DFT results

formula & symmetry & case & theory & remark & result \\
\hline
Ga$_{2}$SiS & I-42d & vacant S site (Va$_{\mathrm{S}}$) & DFT-HSE06 & further charges may be stable & (2+/0) charge transition level above the VBM 0.63 eV; (2+/0) charge transition level below the CBM 1.48 eV; (0/2-) charge transition level above the VBM 1.30 eV; (0/2-) charge transition level below the CBM 0.81 eV \\
2H-WSe$_{2}$ & - & Nb-O pair (Nb$_{\mathrm{W}}$–O$_{\mathrm{Se}}$) & DFT-HSE06 & - & (0/-) charge transition level above the VBM 0.14 eV; (0/-) charge transition level below the CBM 1.31 eV \\
α-Li$_{3}$BO$_{3}$ & - & vacant O site (Va$_{\mathrm{O}}$), 4e site (0.47, 0.14, 0.4) & r2SCAN with HSE06 band edges & - & (2+/+) charge transition level above the VBM 2.77 eV; (2+/+) charge transition level below the CBM 4.50 eV; (+/0) charge transition level above the VBM 3.42 eV; (+/0) charge transition level below the CBM 3.85 eV; (0/-) charge transition level above the VBM 6.62 eV; (0/-) charge transition level below the CBM 0.65 eV \\
Ruddlesden-Popper Sr2HfO4 & I4/mmm & Li on Sr's site & DFT-HSE06 & The perfect crystal gains by a distortion that a defect or a carrier set off in another calculation, so it is probably unstable at 0 K, and these numbers are for the undistorted form & (+/-) charge transition level above the VBM 0.99 eV; (+/-) charge transition level below the CBM 4.28 eV \\